Calculated properties

compound; system; functional; remark; reaction energy from the separated reactants to the separated products [eV]
amorphous Si3N4 with 4.3 NH2 and 4.3 NH per nm²; etch step (*N)3SiF + HF(g) + H2O(g) → (*N)2SiF2 + *NH + H2O(g) (HF breaking the Si-N back bond, with H2O as the proton's relay), at a site where one Si atom starts bonded to F at 1.59, N at 1.73, N at 1.76, N at 1.78 Å, 1.16 nm² cell; RPBE//r²SCAN+rVV10; "not checked against measurements; its edge-sharing tetrahedra may be unusually reactive; one patch of a glass that a learned potential made; one site of one small amorphous model; the surface is metastable, as it has a lower form"; 0.29